When YRh2Si2 (I4/mmm, tetragonal) is calculated with r2SCAN, the formation energy is -1.19 eV/atom. We ran r2SCAN+U on Mo2O2(PO4)(P2O7) (P-1, triclinic) and found that its formation energy is -2.22 eV/atom. When Li2HfSe3 (C2/m, monoclinic) is calculated with r2SCAN, the formation energy is -1.53 eV/atom. When MnP4O11 (P2_1/c, monoclinic) is calculated with r2SCAN+U, the formation energy is -2.35 eV/atom. When Mn3ClF5 (Cmmm) is calculated with r2SCAN+U, the formation energy is -2.70 eV/atom. When Li5Cu4P6 (Immm, orthorhombic) is calculated with r2SCAN, the formation energy is -0.52 eV/atom. We ran r2SCAN on Co2Ni3Rh2 (C2/m, monoclinic) and found that its formation energy is 0.03 eV/atom. When Y8Si5As (I-4) is calculated with r2SCAN, the formation energy is -0.94 eV/atom. When WMo9 (P4/mmm, tetragonal) is calculated with r2SCAN, the formation energy is 0.00 eV/atom. When BaMnCl5 (Cc, monoclinic) is calculated with r2SCAN+U+rVV10, the formation energy is -1.97 eV/atom. We ran r2SCAN on CeTh3N4 (Cmmm, orthorhombic) and found that its formation energy is -1.74 eV/atom. When LaMg2In (P4/mmm, tetragonal) is calculated with r2SCAN, the formation energy is -0.31 eV/atom. When Y3MgRhIr2Zn2 (Amm2, orthorhombic) is calculated with r2SCAN, the formation energy is -0.73 eV/atom. When BaPdZnGa2 (I-4m2, tetragonal) is calculated with r2SCAN, the formation energy is -0.53 eV/atom. When Li3Y3TiS8 (R-3m, rhombohedral) is calculated with r2SCAN, the formation energy is -1.98 eV/atom. We ran r2SCAN on Y12Fe6Bi (Im-3, cubic) and found that its formation energy is -0.04 eV/atom.